First-principles data

SrRuIr₂Ga₄ in R3̄m by r²SCAN → colour CIELAB (L*) 75, colour CIELAB (a*) 0.00, colour CIELAB (b*) 1, colour CIELAB (C*) 1
Zr₂FeGe₂ in C2/m by r²SCAN → mean Bader basin volume (Zr) 15.6 Å³, mean Bader basin volume (Fe) 13.9 Å³, mean Bader basin volume (Ge) 20.6 Å³
TiMnCo2Ir2In2 in P-4m2 by r²SCAN → site moments (Ti) -0.42 μB, site moments (Mn) 3.66 μB, site moments (Co) 1.43 μB, site moments (Ir) 0.06 μB
Ag2ZnGa5 in C2/m by r²SCAN → states at the Fermi level 0.29 per eV per atom
Zn6GaAl5 in Cmmm by r²SCAN → reflectance (450 nm) 87 %, reflectance (550 nm) 79 %, reflectance (633 nm) 73 %, reflectance (650 nm) 72 %
Rb3La3PuO8 in R-3m by r²SCAN → hole mass (in the ab plane) 5.0 m_e, hole mass (along c) 50 m_e
Pt₈Ga₂Si in C2/m by r²SCAN → formation energy -0.50 eV/atom
TlPuSn₂Cl₈ in P1̄ by r2SCAN+rVV10 → mean electron effective mass 13.00 m_e
Ba₂CaAg₃Sb₄ in P4̄m2 by r2SCAN+rVV10 → absorption of a small sphere in water (400 to 700 nm) 12 μm²/μm³, absorption of a small sphere in water (700 to 1350 nm) 11 μm²/μm³
Pd8Sn2Sb in Immm by r²SCAN → colour CIELAB (L*) 82, colour CIELAB (a*) -1, colour CIELAB (b*) 8, colour CIELAB (C*) 8
Ba₃ScZr₂O₉ in P3̄m1 by r²SCAN → net magnetic moment 0.07 μB/atom
Ti4SiAsN2 in P-6m2 by r²SCAN → reflectance (450 nm) 54 %, reflectance (550 nm) 57 %, reflectance (633 nm) 58 %, reflectance (650 nm) 57 %